DFT results

C-type yttrium oxide, Bi incorporated on the Y sublattice, 6-coordinate Y site, mean Y–O bond length 2.28 Å, spin-only moments 1 μB (charge -3) and 0 μB (charge -4) by r²SCAN (remark: one charge is never the lowest (negative U); it has rearranged away from the named sites; the same atoms are lower as another defect; such values missed their lab check) => Franck–Condon relaxation energy in charge state -3 after a vertical transition from charge state -4 0.97 eV, Huang–Rhys factor in charge state -3, starting from the geometry of charge state -4 34, effective vibrational energy ħΩ of the charge -3 state along the -3/-4 configuration coordinate 23 meV, Franck–Condon relaxation energy in charge state -4 after a vertical transition from charge state -3 1.02 eV, Huang–Rhys factor in charge state -4, starting from the geometry of charge state -3 35, effective vibrational energy ħΩ of the charge -4 state along the -3/-4 configuration coordinate 23 meV
wurtzite AlN co-doped with In (16.7% of cation sites) and La (16.7% of cation sites), unstressed, one Al32In8La8N48 SQS, +P to −P along the lowest unconstrained path located, 48 f.u. switched by r²SCAN+rVV10 (remark: not checked against measurements) => activation barrier for ferroelectric switching 46.4 meV per formula unit
MoSi2 (space group I4/mmm), antisite disorder, long-range order parameter 0.50, where 1 is ordered and 0 random, begun with parallel moments by GGA-PBEsol (remark: the lattice partly rebuilt itself on relaxing; a cell changed shape, which a film might not allow; relaxed without spin) => minimum interatomic distance r_min for Mo-Mo pairs 2.41 Å, shortest Mo–Si distance 2.35 Å, minimum interatomic distance r_min for Si-Si pairs 2.29 Å
clean (111)-oriented copper surface, one impact of a neutral 50 eV Ar atom, incidence angle 30° from the surface normal, impact parameters 0.44 and 1.77 Å to two top-layer Cu atoms, slab at 0 K by r²SCAN molecular dynamics (remark: not checked against measurements; one trajectory, not a mean) => number of unrestored bonds in the slab between the remaining atoms, after relaxing 22, new-bond count of the slab between retained atoms, after relaxing 16